Calculated properties

formula; space group; system; theory; result
Sc5Sb3; P63/mcm, hexagonal; -; r2SCAN+rVV10; calculated band gap 0.00 eV
ZnGaON; Pmn21, orthorhombic; -; r2SCAN+rVV10; volume 11.5 Å³ per atom
InGa3O6; Cm, monoclinic; -; DFT (r2SCAN); energy of formation -1.93 eV per atom
monoclinic GaTe; -; interstitial Li; the study of a defect (r2SCAN+rVV10, against HSE06's band edges); "defect's formation energy in mid-gap, under the growth that favours it 0.77 eV; interstitial's formation energy in mid-gap, from its element -0.58 eV"